DFT results

According to WC, B2 burnt lime (external pressure of 2 GPa) has an electron effective mass m* of 0.58 mₑ. In experiments on CaO (phase not stated) at ambient pressure, the electron mass is 0.5 m_e (700 K, Hall mobility).
According to r²SCAN+D3(BJ), C14H12F4At2N2 [No. 14] (remark: doubtful: two programs disagree under rVV10) has an electron effective mass m* of 2.91 mₑ.